Computed values

Q: What does r2SCAN+rVV10 give for As2GeO7 (space group Pnn2, No. 34)?
A: The electron effective mass is 0.41 m_e.

Q: What does r2SCAN give for C2TeZr3 (space group R-3m, No. 166)?
A: The bulk modulus B is 163 GPa.